Computed values

| Formula | Symmetry | Case | Method | Remark | Result |
|---|---|---|---|---|---|
| Y6VO12 | R-3 | - | Meep, on r²SCAN | - | wire grid polarizer contrast ratio at 193 nm 13.1 dB; 193 nm transmittance as a wire-grid polarizer 48 % |
| SrInAs | Pnma | - | Meep, on r²SCAN+rVV10 | - | wire grid polarizer contrast ratio at 193 nm 11.2 dB; 193 nm transmittance as a wire-grid polarizer 25 % |
| SbTe | Fm-3m | gap: HSE06, wavelength: 193, period: 100, width: 30, height: 225 | Meep, on r²SCAN+rVV10 | - | wire grid polarizer contrast ratio at 193 nm 58.2 dB; 193 nm transmittance as a wire-grid polarizer 15 % |
| Y2Ga | Pnma | - | Meep, on r²SCAN+rVV10 | - | wire grid polarizer contrast ratio at 193 nm 17.5 dB; 193 nm transmittance as a wire-grid polarizer 28 % |
| MnFe3Al4 | P4/mmm | - | Meep, on r²SCAN | - | wire grid polarizer contrast ratio at 193 nm 20.4 dB; 193 nm transmittance as a wire-grid polarizer 33 % |
| Li2PbGeS4 | I-42m | gap: HSE06, wavelength: 193, period: 100, width: 30, height: 225 | Meep, on r²SCAN+rVV10 with the gap of HSE06 | - | wire grid polarizer contrast ratio at 193 nm 53.0 dB; 193 nm transmittance as a wire-grid polarizer 14 % |
| BaMgSi | P4/nmm | - | Meep, on r²SCAN | - | wire grid polarizer contrast ratio at 193 nm 6.5 dB; 193 nm transmittance as a wire-grid polarizer 24 % |
| GaTiTaO6 | P4_2nm | gap: own, wavelength: 193, period: 100, width: 30, height: 150 | Meep, on r²SCAN | - | wire grid polarizer contrast ratio at 193 nm 31.0 dB; 193 nm transmittance as a wire-grid polarizer 30 % |
| YIn2Sn | P4/mmm | - | Meep, on r²SCAN+rVV10 | - | wire grid polarizer contrast ratio at 193 nm 9.2 dB; 193 nm transmittance as a wire-grid polarizer 28 % |
| La2BiO2 | I4/mmm | - | Meep, on r²SCAN+rVV10 | - | wire grid polarizer contrast ratio at 193 nm 24.8 dB; 193 nm transmittance as a wire-grid polarizer 28 % |
| LaAg4Ga2 | Cmmm | gap: HSE06, wavelength: 193, period: 100, width: 30, height: 150 | Meep, on PBEsol | - | wire grid polarizer contrast ratio at 193 nm 8.9 dB; 193 nm transmittance as a wire-grid polarizer 24 % |
| Y3CBi | Pm-3m | gap: HSE06, wavelength: 193, period: 100, width: 30, height: 150 | an index that was given by hand | with an index that was given by hand | wire grid polarizer contrast ratio at 193 nm 9.2 dB; 193 nm transmittance as a wire-grid polarizer 24 %; film RI at 193 nm 0.96; k_film(193 nm) 1.71 |